orthorhombic In2AlSb3 in Imm2 | PBEsol | average volume per atom: 32.7 Å3/atom
monoclinic B2NP in Cm, -1.5% [010] uniaxial strain | PBE+D3(BJ) | average volume per atom: 9.5 Å3/atom
TaReMoP3 in P-6 | PBEsol | density of electronic states g(E) within roughly 0.2 eV on either side of the Fermi level: 0.351 states/eV per atom | GH: 136.8 GPa | Young's modulus E in the Hill approximation: 345.2 GPa | c11: 352.9 GPa | c12: 142.9 GPa | c13: 182.7 GPa
tetragonal MgSnO2 in P-4m2, in the unit cell of MgZnO2 | LDA | density of electronic states g(E) within roughly 0.2 eV on either side of the Fermi level: 0.132 states/eV per atom